PBEsol run on B3PN2, sheet finished: average two-dimensional elastic modulus E_2D = 208.5 N/m
RPBE run on hexagonal IrRh2Co9 (space group P-62m) (remark: doubtful: it includes the strain energy of another functional's geometry) finished: ΔH_f = 0.0 eV/atom
SevenNet-0 (machine-learned potential) run on orthorhombic La2AgCuSe4 (space group Pma2) finished: ΔH_f = -1.3 eV/atom
r²SCAN run on rock-salt SrS(001) surface, 8.9 Å slab finished: ionisation energy = 4.7 eV
PET-OMat-S (machine-learned potential) run on monoclinic VMoNi4 (space group C2/m) finished: polycrystalline shear modulus in the Voigt-Reuss-Hill approximation = 92.61 GPa, polycrystalline Young's modulus (Hill) = 242.3 GPa
SevenNet-l3i5+D3(BJ) (machine-learned potential) run on orthorhombic Bi2PCl2I (space group Pmn21) finished: polycrystalline shear modulus in the Voigt-Reuss-Hill approximation = 8.39 GPa, polycrystalline Young's modulus (Hill) = 22.40 GPa, Poisson's ratio (Voigt–Reuss–Hill average) = 0.335
HSE06@PBE run on Sn4SSe2Te (space group Pm), sheet, 2 layers (remark: doubtful) finished: electron affinity (EA) = 3.8 eV
HSE06 run on rhombohedral ordered Mg0.5Zn0.5O (space group R-3m), point defect P_O (next to 3 Mg and 3 Zn), substitution level 1/16 finished: computed widest gap in the density of states around E_F = 1.238 eV, computed energy gap between occupied and unoccupied states = 0.000 eV, largest single-site spin moment (m_max) = 0.281 Bohr magnetons; vs experiment: Mg0.5Zn0.5O (alloy): band gap 4.5 eV (film, metastable solid solution)